O interstitial defect in amorphous InGaZnO4, at a site where it rests at charge 0 as a peroxide ion, with O bonded to Ga at 1.86 Å, Ga at 2.25 Å, and O bonded to Zn at 1.92 Å; HSE06 (relaxed in HSE06) (remark: a learned potential made the glass; not checked against measurements, and a related check on crystals missed; the RPA puts such levels lower in energy; one site in one model; includes a lasting rearrangement of the glass); (0/-2) level's depth below the conduction band minimum 1.31 eV
H interstitial in amorphous In-Ga-Zn-O (In:Ga:Zn = 1:1:2), site-averaged; HSE06 (relaxed in HSE06) (remark: a learned potential made the glass; not checked against measurements; the RPA puts such levels lower in energy; some of its traps are shallow in r2SCAN, and may ionise in a larger cell); (+1/-1) level's depth below the conduction band minimum -0.60 eV; CTL (+1/-1) depth from the CBM, including any downhill hop at each charge -0.63 eV
O interstitial defect in amorphous Ga2O3, at the position where it settles into a peroxide moiety at charge 0, one O bridging Ga atoms at 1.93 and 1.96 Å, the other bridging Ga atoms at 2.03 and 2.12 Å; HSE06 (relaxed in HSE06) (remark: a learned potential made the glass; not checked against measurements, and a related check on crystals missed; one site in one model; a lower form of another sort isn't counted); (0/-1) level's depth below the conduction band minimum 1.25 eV; (-1/-2) level's depth below the conduction band minimum 2.32 eV; (0/-1) level relative to the valence band maximum 2.20 eV; (-1/-2) level relative to the valence band maximum 1.13 eV
interstitial molecular O2 in amorphous indium gallium oxide (In:Ga = 1:2), void-adjacent site, q = 0 geometry: triplet O2, d(O–In) = 2.61 Å, no metal bond on the second O; r2SCAN (remark: a learned potential made the glass; not checked against measurements, and a related check on crystals missed; one site in one model); (0/-2) level's depth below the conduction band minimum 0.44 eV; (0/-1) level's depth below the conduction band minimum 0.56 eV; (-1/-2) level's depth below the conduction band minimum 0.33 eV
N dopant at the O site of amorphous In-Zn-O with cation ratio In:Zn = 1:2, at an O position whose bonds measured 1.95 and 2.03 Å to Zn and 2.12 and 2.51 Å to In before the defect was created; HSE06 (relaxed in HSE06) (remark: a learned potential made the glass; not checked against measurements, and a related check on crystals missed; one site in one model); (0/-1) level's depth below the conduction band minimum 0.44 eV; (0/-1) level relative to the valence band maximum 1.83 eV
interstitial oxygen in amorphous indium zinc oxide (In:Zn = 1:1), at a site where it rests at charge 0 as a peroxide ion, with O bonded to Zn at 1.98 Å, Zn at 2.10 Å, In at 2.62 Å, and O bonded to Zn at 2.03 Å, In at 2.11 Å; r2SCAN (remark: a learned potential made the glass; not checked against measurements, and a related check on crystals missed; a single hole may be bound too weakly; one site in one model); (0/-1) level's depth below the conduction band minimum 0.32 eV; (-1/-2) level's depth below the conduction band minimum 0.39 eV; (0/-1) level relative to the valence band maximum 0.51 eV; (-1/-2) level relative to the valence band maximum 0.44 eV
oxygen vacancy in amorphous mixed Ga–Zn oxide, metal ratio Ga:Zn = 1:5, structure 6, 150 atoms per cell; r2SCAN (remark: a learned potential made the glass; not checked against measurements; the RPA puts such levels lower in energy; corrected for the glass's own relaxation); E_CBM − ε(+2/0), each charge state in its own ground-state site -0.26 eV
N dopant at the O site of amorphous In-Zn-O with cation ratio In:Zn = 1:5, O site, originally CN = 4 with r(O–Zn) = 1.95, 1.96, 1.96, 2.01 Å; r2SCAN (remark: a learned potential made the glass; not checked against measurements, and a related check on crystals missed; the RPA puts such levels lower in energy; one site in one model); (+1/-1) level's depth below the conduction band minimum 0.43 eV